First-principles data

With RPBE, we obtain for Y segregated at the Σ5 (310)[001] symmetric tilt grain boundary in fcc Cu (one solute per 0.81 nm² of boundary area) (remark: the same calculation in r2SCAN missed its lab check) a segregation energy from a substitutional site in bulk Cu (negative if bound) (most stable site) of -1.95 eV.